Simulation summary

| Formula | Space group | Case | Method | Remark | Result |
|---|---|---|---|---|---|
| splitting of surface-bound H<sub>2</sub>O<sub>2</sub> into 2 surface-bound OH fragments on iridium(111) with a pre-existing oxygen coverage of 9.7 atoms per nm² | - | slab area 1.03 × 10⁻¹⁴ cm² per cell | rev-vdW-DF2 | this method missed its lab check on clean surfaces' barriers; a structure isn't fully relaxed; the layer rearranges into a higher form than its reference, and a lower one may exist; the search may have missed a lower arrangement of the layer | ΔE<sub>a</sub>,app (covered − clean), with gas-phase reference states 0.43 eV |
| COOH(ads) → CO(ads) + OH(ads) on mixed-terminated (Hf/N) HfN(100) | - | - | r²SCAN+rVV10//rev-vdW-DF2 | the same calculation in rev-vdW-DF2 missed its lab check | E<sub>TS</sub> − E<sub>IS</sub>, with the adsorbed reactant as initial state 0.41 eV |
| pristine (-111) facet of monoclinic-phase ZrO<sub>2</sub> | - | ordered monolayer of the carboxylic acid C12H24O2 (R-COOH → RCOO* + H*, R = undecyl, H* on a surface anion), molecules packed at 2.25 per nm², 1 to a cell | optB88-vdW on rev-vdW-DF2 geometries | this kind of calculation missed its lab check; such changes were mostly too negative | WF shift vs. uncoated substrate (flat-band vacuum-level step) -1.14 eV |
| InP | F-43m | In-site Ge at a perfect (undissociated) screw dislocation, Burgers vector 1/2⟨110⟩, line along ⟨110⟩, core structure: glide set, reconstructed with a double period, one defect per 16.7 Å of line | r2SCAN meta-GGA | - | Ge nearest-neighbour distance at the dislocation core (q = +1) 2.39 angstrom; Löwdin charge on Ge at the dislocation core in charge state +1 0.09 e; distance from the dislocation core center to the most stable site, q = +1 1.6 angstrom; excess Voronoi cell volume in the defect-free core at its preferred segregation site (charge state +1) 10.8 % |
| indium gallium oxide (amorphous, 1 In per 1 Ga) | - | O atom (bonded to 2 In and 1 Ga; 2.61 Å from the defect) at interstitial H (charge -1; as H on metal; nearest metals Ga at 1.5 Å, In at 2.0 Å, In at 2.8 Å, Ga at 3.1 Å and In at 3.5 Å) | HSE06 on r²SCAN geometries | such values missed their lab check; a learned potential made the glass; usually not the lowest form at this charge | ¹⁷O quadrupole coupling C_Q (eQV_zz/h) 4.64 MHz |
| the reaction Rh(C2H4)2(acac)* → Rh(C2H4)(acac)* + C2H4* on Rh(111) precovered with 10.2 H per nm² | - | 1.57 nm² cell, acac: acetylacetonate | optB88-vdW//rev-vdW-DF2 | the same calculation in rev-vdW-DF2 missed its lab check on clean surfaces' barriers; DFT didn't follow the whole path; the clean surface's value is doubtful; it binds differently on the clean surface | ΔE<sub>a</sub>,app (covered − clean), with gas-phase reference states 0.39 eV |
| ordered Hf<sub>0.5</sub>Zr<sub>0.5</sub>O<sub>2</sub> | Pc | pair made of substitutional Ti on the Hf site and substitutional Y on the Hf site, polar orthorhombic phase, Hf and Zr in alternate (001) planes, charge 0, spin 1/2, about C1 symmetry, nucleus: Ti with 7 O at 1.87 to 2.35 Å, part of the defect, 2.14 Å from the atom with the most spin | PBEsol on HSE06 geometries | not checked against measurements; a lower, rearranged state exists | quadrupole coupling constant eQV_zz/h for titanium-47 34.8 MHz |
| 4H-SiC(0001), with one H on each top Si atom, after replacing 3.1 H per nm² by Br | - | reaction H(surface) + 1/2 Br2(g) → Br(surface) + 1/2 H2(g), 0.98 nm² cell | HSE06//r²SCAN+rVV10 | r2SCAN+rVV10 missed its lab check on metals; on the hexagonally stacked one of this polytype's two terraces | cumulative average reaction energy up to this coverage, starting from zero -1.22 eV |
| α-cristobalite SiO<sub>2</sub>(101) in reconstructed form, with surface NH<sub>2</sub>, after F substitution of 2.5 NH<sub>2</sub> per nm² | - | reaction NH2(surface) + HF(g) → F(surface) + NH3(g), periodic surface cell, 1.63 nm² in area | rev-vdW-DF2//r²SCAN+rVV10 | not checked against measurements; the surface is metastable, as it has a lower form | cumulative average reaction energy up to this coverage, starting from zero -0.76 eV; mean energy of reaction for raising the coverage from 1.2 per nm² to this value -0.76 eV |
| a-InGaZnO<sub>4</sub> obtained at a quenching rate of 3 K ps⁻¹ | - | Ga atom (with a share of the trapped electrons; neighbours O at 1.89, 1.89 and 1.99 Å; nearest metal Zn at 2.50 Å; 1.43 Å from the defect) at an O vacancy with one H 2.4 Å away (charge -1; as H on metal; the missing O was bonded to 2 Ga and 1 Zn; the metals nearest to the vacant site are Zn at 1.4 Å, Ga at 1.4 Å, Ga at 2.0 Å, Zn at 3.4 Å and Zn at 3.7 Å) | r2SCAN meta-GGA | a learned potential made the glass; it may ionize in a larger cell; metals trap two of the electrons, and in HSE06 such forms are almost never as stable as charge +1 | number of s electrons gained within the atom's sphere on introducing the defect 0.10 |
| formation of Al(CH<sub>3</sub>)<sub>2</sub>* and Cl* from Al(CH<sub>3</sub>)<sub>2</sub>Cl* on the Al/Co-terminated CoAl(110) slab with PF<sub>3</sub> preadsorbed at a surface density of 3.3 nm⁻² | - | slab area 0.91 × 10⁻¹⁴ cm² per cell | harmonic transition-state theory on r²SCAN+rVV10//rev-vdW-DF2 | the same calculation in rev-vdW-DF2 missed its lab check on clean surfaces' barriers; an adsorbate has partly split; the energy of spin polarization is rev-vdW-DF2's; the saddle is mainly another motion than the bond's breaking; the slab's lower magnetic state isn't used; may be too fast, as any rise to the separated fragments isn't counted | lg(k<sub>fwd</sub>/s⁻¹) at 200 °C 9.0; lg(k<sub>fwd</sub>/s⁻¹) at 300 °C 9.6; lg(k<sub>fwd</sub>/s⁻¹) at 400 °C 10.0 |
| Ge-Ge bond oxidation by aqueous peracetic acid (Ge cluster model Ge(OH)F<sub>2</sub>-GeH<sub>3</sub>) | - | 3 additional explicit water molecules, 1 M etchant, stepwise oxidation | ωB97M-V/SMD//B3LYP-D4 | this method missed its lab check; in ωB97M-V/SMD it lies below a neighboring minimum, so is no barrier from that side | ΔG of TS2 vs. separated reactants (H transfer, 25 °C) 35.9 kJ/mol |
| monoclinic HfO2 | P21/c | Al on Hf's site next to Zr on Hf's site, charge -1, atom: O with 1 Al at 1.94 Å, 1 Zr at 2.09 Å and 1 Hf at 2.14 Å, 1.9 Å from the defect | HSE06 ΔSCF on r²SCAN geometries | such values missed their lab check | O 1s XPS chemical shift vs. the equivalent site in the defect-free crystal -0.45 eV; O 1s XPS chemical shift vs. the mean of all oxygen sites in the defect-free crystal -0.71 eV |
| amorphous In-Ga-Zn oxide (In:Ga:Zn = 2:1:2) | - | Zn atom (bonded to 5 O; 3.43 Å from the defect) at an O vacancy holding one H (charge -1; as H on metal; the missing O was bonded to 1 Ga and 3 Zn; nearest metals Zn at 1.7 Å, Ga at 2.1 Å, Zn at 2.5 Å, Zn at 2.8 Å and In at 2.8 Å) | LAK on r²SCAN geometries | such values missed their lab check; a learned potential made the glass; it may ionize in a larger cell; metals trap two of the electrons, and in HSE06 such forms are almost never as stable as charge +1 | ⁶⁷Zn quadrupolar coupling constant C_Q 9.8 MHz |
| YAG (Y<sub>3</sub>Al<sub>5</sub>O<sub>12</sub>) | - | substitutional B on the Al site, Wyckoff position 24d, coordinated by 4 O at an average distance of 1.77 Å | HSE06 hybrid DFT | - | emission bandwidth at room temperature for electron capture by a center of charge +1 0.82 eV |
| CaF<sub>2</sub>(111) facet | - | reaction Ca(NMe2)* + F* + Ga(NMe2)3(g) → Ca(NMe2)2* + GaF(NMe2)2(g) at a top Ca atom (originally bonded to 7 F), periodic surface cell, 1.52 nm² in area | ωB97M-V//r²SCAN+rVV10 | not checked against measurements; a state may be metastable | ΔE<sub>rxn</sub> for the ligand-uptake step 1.48 eV |
| HfB2 | P6/mmm | dissolved Be, rich limits set by the pure elements or spontaneous vacancies, ignoring other compounds | PBEsol on r²SCAN geometries | the same calculation in r2SCAN missed its lab check; may not be converged with the cell's size; this route is in doubt | activation energy for Hf-vacancy-mediated diffusion at equilibrium under Hf-rich conditions, referenced to the most stable site 15.13 eV; activation energy for Hf-vacancy-mediated diffusion at equilibrium under B-rich conditions, referenced to the most stable site 7.04 eV |
| h-BN | - | pair made of B on the N site and substitutional Mg on the B site, at the measured lattice, charge +2, spin 1/2, about Cs symmetry, nucleus: B with 3 N at 1.43 to 1.48 Å, 2.52 Å from the atom with the most spin, mean of 2 alike | HSE06 hybrid DFT | in a test radical the isotropic part was over 25% off the all-electron value | isotropic ¹¹B hyperfine coupling constant 16.6 MHz; dipolar hyperfine coupling T of ¹¹B (A∥ = a<sub>iso</sub> + 2T) 1.57 MHz |
| gallium zinc oxide (amorphous, 1 Ga per 2 Zn) | - | O atom (bonded to 1 Ga and 3 Zn; to 1 Ga and 2 Zn without the defect; 3.87 Å from the defect) at interstitial H (charge -1; as a hydroxyl; nearest metals Zn at 2.4 Å, Zn at 2.5 Å, Zn at 2.6 Å, Zn at 2.6 Å and Ga at 3.2 Å) | LAK on r²SCAN geometries | such values missed their lab check; a learned potential made the glass; metals trap two of the electrons, and in HSE06 such forms are almost never as stable as charge +1; includes a lasting rearrangement of the glass | ¹⁷O quadrupole coupling C_Q (eQV_zz/h) -2.37 MHz |
| Mg diffusion along the coincidence-site-lattice interface between Cu(111) and Ti(0001) | - | CSL-type match of 4:3 surface cells, in-plane rotation 30°, Ti strain -0.6% and -0.6% | RPBE | the same calculation in r2SCAN missed its lab check; an idealized interface; may depend on the cell's width | activation energy difference relative to bulk diffusion, along the easiest direction -0.15 eV; ΔQ + E<sub>seg</sub> for the direction of lowest activation energy, with ΔQ = Q<sub>gb</sub> − Q<sub>bulk</sub> -0.21 eV |
| amorphous In-Ga-Zn oxide (In:Ga:Zn = 1:4:1) | - | O atom (bonded to 3 Ga; 3.43 Å from the defect) at interstitial H (charge +1; as a hydroxyl; nearest metals Ga at 2.4 Å, Ga at 2.4 Å, Ga at 2.8 Å, Zn at 3.0 Å and Ga at 3.1 Å) | r2SCAN meta-GGA | not checked against measurements; a learned potential made the glass; without the cell's charged background, about 0.2 eV higher per unit of positive charge; with the core hole its sign may differ | initial-state O 1s core-level binding energy shift relative to the O average in the defect-free film 0.09 eV; ΔE<sub>B</sub>(O 1s, initial state) with respect to the same site in the defect-free cell 0.10 eV |
| inward transport of atomic nitrogen at the Al<sub>3</sub>Ti (110) facet terminated by aluminum | - | N areal density 1.4 nm⁻², initial state: most stable surface site, final state: most stable subsurface site no deeper than 2.15 Å | r²SCAN+rVV10 + harmonic transition-state theory on rescaled rev-vdW-DF2 geometries and vibrations | not checked against measurements | log₁₀[k(200 °C)/s⁻¹] 1.5; log₁₀[k(300 °C)/s⁻¹] 3.6; log₁₀[k(400 °C)/s⁻¹] 5.0 |
| Si<sub>0.5</sub>Ge<sub>0.5</sub>(100) decorated with OH on each dimer's Si atom and H on its Ge atom, zigzag along the row | - | band of the Si-O stretch of OH bonded to Si (mixed with the bend of OH bonded to Si; motion of the slab's own bonds; the lower in wavenumber of 2 such; 2 modes per cell) at the reacting site before the step O-H* + Hf(NMe2)4 → O-Hf(NMe2)3* + HNMe2, computational cell 1.2 nm² in area | DFT (PBEsol) | one random arrangement of the alloy | average interatomic distance in the bonds that stretch 1.670 angstrom |
| a 4-atom In cluster on bare β-Mo2N(001) | - | unreacted with the surface | DFT (PBEsol) | the same calculation in r2SCAN+rVV10 missed its lab check | energy difference between heaped or upright and flat-lying structures (former minus latter) 0.71 eV |
| bare AlN(10-10) | - | C atom (in C4H10AlO; bonded to H, O and 2 C) of reacted AlMe2(OiPr) (split into C4H10AlO (on Al and N) and CH3 (on Al)), coverage 0.59 per nm² | r²SCAN on r²SCAN+rVV10 geometries | other products may be lower | ground-state q<sub>Bader</sub>(C) 0.50 e; Bader charge of C with the core hole (hole charge included) -0.59 e; adsorbate Bader electron gain in the core-hole state (overstates charge transfer) 0.15 |
| the reaction CH3C(CH)OH* → CH3C(CH)O* + H* on Co/Si-terminated CoSi2(110) | - | - | harmonic transition-state theory on r²SCAN+rVV10//rev-vdW-DF2 | the same calculation in rev-vdW-DF2 missed its lab check on barriers | lg(k<sub>fwd</sub>/s⁻¹) at 200 °C 10.0; lg(k<sub>fwd</sub>/s⁻¹) at 300 °C 10.6; lg(k<sub>fwd</sub>/s⁻¹) at 400 °C 11.0; log10 of the reverse rate coefficient in s⁻¹ per surface site at 300 °C, for unit coverages of the reacting species 2.9 |
| hexagonal 2H-MoS<sub>2</sub> (P63/mmc) with S sites 2.08% occupied by Se (7.7×10²⁰ dopants/cm³) | - | bulk layered compound, periodic impurities in the neutral charge state, lattice vectors from r2SCAN+rVV10 before doping, SOC off | HSE06 on r²SCAN+rVV10 geometries | not checked against measurements | number of free carriers per dopant atom in the host bands 0.00; calculated host bandgap before doping 1.489 eV; calculated HOMO–LUMO gap of the doped supercell over the sampled k-points 1.474 eV |
| β-Si3N4(0001) with 6.0 NH2 and 6.0 NH per nm² | - | band of the symmetric N-H stretch of weakly hydrogen-bonded NH2 bonded to Si (one mode per cell) at the reacting site before the step N-H* + SiHCl3 → N-SiHCl2* + HCl, 1.5 nm² cell | r²SCAN+rVV10 | such values missed their lab check in r2SCAN+rVV10; rough for a hydrogen-bonded group | Morse-corrected vibrational frequency 3340 1/cm |
| SiO<sub>2</sub> on (001) silicon (model 3) | - | O atom (bonded to 2 Si at 1.59 to 1.70 Å with an angle of 151°; 3.8 Å from the defect's centre; 0.2 Å into the Si from the interface) at a Si vacancy (charge +1; spin moment 1 μB; 3.4 Å into the Si from the interface) in a stack | PBEsol ΔSCF on HSE06 geometries | atoms' shifts narrowly missed their lab check; one small model of the interface; atoms move off their sites; the defect has rebonded away from its first site; includes this model's interface dipole | ΔE<sub>init</sub>(O 1s) relative to the mean binding energy inside defect-free a-SiO<sub>2</sub> 1.41 eV; O 1s binding energy shift arising from final-state effects, relative to the average line inside the amorphous SiO<sub>2</sub> in the absence of the defect -1.71 eV |
| Cs on free-standing 1L h-BN with a single-ring hexavacancy | - | - | HSE06+rVV10 on r²SCAN+rVV10 geometries | not checked against measurements; leaving the opening costs more | permeation barrier across the sheet, referenced to the landing site 0.21 eV |
| zinc-blende GaAs | F-43m | pair made of substitutional Sn on the Ga site and interstitial H, charge +1, spin 1/2, about C3v symmetry, nucleus: As with 1 H at 1.56 Å, 3 Ga at 2.48 Å and 1 Sn at 2.95 Å, 2.95 Å from the atom with the most spin | DD-PBE0 on HSE06 geometries | this charge is never the stable one; the isotropic part lacks core polarization | isotropic part of the ⁷⁵As hyperfine interaction 390 MHz; ⁷⁵As anisotropic hyperfine constant b (A∥ = a + 2b) -11.1 MHz |
| ordered Ga<sub>0.875</sub>Al<sub>0.125</sub>As | F-43m | substitutional Si on the Ga site, chemically ordered alloy, 4a site, 4 As neighbors, mean bond length 2.46 Å | DD-RSH-CAM | - | nearest-neighbor Si-As distance (charge state +1) 2.38 angstrom; off-center displacement of Si (charge state +1) 0.00 angstrom; nearest-neighbor Si-As distance (charge state 0) 2.39 angstrom; off-center displacement of Si (charge state 0) 0.06 angstrom |